First-principles data

- spinel cadmium chromite (Fd-3m), no spin: GGA-PBEsol energy relative to the ferromagnetic start 1358 meV per Cr atom
- cadmium chromium sulfide thiospinel, spins alternating (001) planes: GGA-PBEsol (remark: doubtful: it includes the strain energy of another functional's geometry) energy relative to the ferromagnetic start 46.23 meV per Cr atom
- CuAl2-type chromium diantimonide, no spin: GGA-PBE (remark: doubtful) energy relative to the ferromagnetic start 264.3 meV per Cr atom